Calculated properties

gallium zinc oxide (amorphous, 2 Ga per 1 Zn), O atom (neighbours Ga at 1.81 Å (which has 4 O), Ga at 1.91 Å (5 O), Zn at 1.99 Å (4 O)), pristine, quenched model 4 | LAK ΔSCF on r²SCAN geometries (remark: not checked against measurements; a learned potential made the glass) | core-level O 1s binding-energy shift (relative to its element's mean in the defect-free film) -0.21 eV
amorphous In-Ga oxide (In:Ga = 1:5), O atom (neighbours Ga at 1.83 Å (which has 4 O), Ga at 1.89 Å (5 O), In at 2.14 Å (5 O)), defect-free, quenched sample 4 | HSE06 ΔSCF on r²SCAN geometries (remark: not checked against measurements; a learned potential made the glass) | core-level O 1s binding-energy shift (relative to its element's mean in the defect-free film) -0.10 eV
nitrided Si(001)/SiO2 stack, O atom (bonded to 2 Si at 1.59 to 1.60 Å with an angle of 168°; 4.0 Å from the defect's centre; 2.9 Å into the amorphous SiO2 from the interface) at a Si dangling bond (backed by three Si, a model of the Pb1 centre) with added F (charge 0; at the interface) in a stack | r²SCAN ΔSCF on HSE06 geometries (remark: atoms' shifts narrowly missed their lab check; one small model of the interface) | core-level O 1s binding-energy shift (relative to the same atom without the defect) -0.07 eV
amorphous Ga-Zn oxide (Ga:Zn = 1:5), O atom (of those within 4 Å) whose 1s level changes most at an O vacancy (charge +2) | LAK ΔSCF on r²SCAN geometries (remark: not checked against measurements; a learned potential made the glass; without the cell's charged background, about 0.2 eV higher per unit of positive charge; some sites include a lasting rearrangement of the glass) | core-level O 1s binding-energy shift (relative to its element's mean in the defect-free film, mean over the 7 sites where it's bonded to 4 Zn) 0.50 eV